clean Si0.25Ge0.75(001)-(2×1) surface, reaction GeH4(g) → GeH3* + H* (dissociative adsorption) at the two atoms of one dimer (bare Si and bare Si), 2.51 nm² simulation cell by rev-vdW-DF2//r2SCAN+rVV10 (remark: r2SCAN+rVV10 missed its lab check on barriers; one random arrangement of the alloy) => E_a (relative to the adsorbed state) 0.37 eV, apparent barrier referenced to separated reactants 0.06 eV, barrier for the reverse reaction 2.11 eV
reaction CH2I2(g) → CHI2(g) + H(g) by PBE0-D3(BJ)//ωB97X-D3(BJ) (remark: not checked against measurements) => D_0 3.93 eV